compound  space group  case  theory  remark  result
Ge2N2O  -  film with its surfaces parallel to the (110) planes, thickness of about 9 Å, with substitution of the outermost N by P  PBE  -  mean nearest-neighbour distance 1.861 Å; thickness t measured between outermost atomic centres 8.740 Å; distance from a substituted site to the nearest host atom in the film 2.229 Å
ScIr3  -  film with its surfaces parallel to the (111) planes, film thickness ~9 Å  r2SCAN  -  electronic DOS in a window of about ±0.2 eV centered on the Fermi energy 0.933 states/eV per atom
gallium monosulfide  -  neutral S on the Ga site in a sheet, 36 atoms per supercell  PBE  doubtful  E_vac − E_CBM 5.95 eV
Sc3Sb3Se2STe6  -  nanosheet  RPBE  doubtful  VBM depth below vacuum 4.09 eV
ZnIn2Se4  Aem2  -  PW91  doubtful  hole effective mass (harmonic mean over directions) 0.263 mₑ
Janus PtSSe  P3m1, no. 156  -  PBEsol  doubtful  electronic DOS in a window of about ±0.2 eV centered on the Fermi energy 0.163 states/eV per atom
HfSnS4  C2/m  -  MACE-MPA-0 (machine-learned potential)  doubtful: it includes the strain energy of another functional's geometry  E_f -0.93 eV/atom
tetragonal BeFeNi2(110) surface  P4/mmm, no. 123  film 7.2 angstroms in thickness  SevenNet-0 (machine-learned potential)  -  surface formation energy 1.91 J/m^2